First-principles data

When Zn_5/TaC(100) (clean surface) (most stable isomer lying flat on the surface) is calculated with r2SCAN+rVV10, the shortest intracluster Zn–Zn distance is 2.50 angstrom, the shortest interatomic distance to C in the surface is 2.08 angstrom, the q_B(cluster) is 0.34 e, the Hirshfeld-partitioned net spin moment on the supported cluster is 0.0 μ_B and the adhesion energy of the cluster to the support, without cluster relaxation energy (positive = attractive) is 6.00 eV.